* TaNbP4 (Cm), (010) surface plane, film thickness 4.9 Å: GGA-PBE work function 4.47 eV